At the HSE06 at r²SCAN's lattice level, the (Hf_Y–N_O) defect complex in C-type yttrium oxide (charge 0, C1 symmetry) shows a nitrogen–hafnium bond distance in the defect center of 2.030 Å.